Fe₃GeZn₂ in R-3m
functional: PET-OMat-S (machine-learned potential)
formation energy: 0.08 eV atom⁻¹

BiTiZr₂ in Cmcm
functional: r²SCAN
remark: doubtful: it relaxed to a cell whose proportions differ from the given one's by over 8%
formation energy: -0.15 eV atom⁻¹

Hg₄MgSe₂Te₃ in C2/m
functional: SevenNet-0 (machine-learned potential)
formation energy: -0.23 eV atom⁻¹

Ca₃Cd in Cmcm
functional: r²SCAN
formation energy: -0.20 eV atom⁻¹

InLi₂Pd in F-43m
functional: GGA-PBEsol
formation energy: -0.49 eV atom⁻¹

BiIn₂Ni₃ in P6/mmm, ordered P6/mmm structure with 33% unlike-atom pairs
functional: OFR2
remark: doubtful: it includes the strain energy of another functional's geometry
formation energy: -0.10 eV atom⁻¹

Ag₂Al₈Ni₂RuW₃ in Fmmm
functional: LDA
remark: doubtful: it includes the strain energy of another functional's geometry
formation energy: -0.17 eV atom⁻¹

NbV₃ in P4/nmm
functional: HSE
formation energy: 0.03 eV atom⁻¹

GaAl6Sb4As3 in R3m
functional: PET-MAD-S 1.6 (machine-learned potential)
formation energy: -0.37 eV atom⁻¹

CdSc₂ in I4/mmm
functional: vdW-DF-cx
remark: doubtful: it includes the strain energy of another functional's geometry
formation energy: -0.19 eV atom⁻¹

Ac₂H₄O in R-3m
functional: GGA-PBEsol
formation energy: -1.21 eV atom⁻¹

Cu₂LaLuO₆ in R32
functional: HSE
remark: doubtful: it includes the strain energy of another functional's geometry
formation energy: -1.87 eV atom⁻¹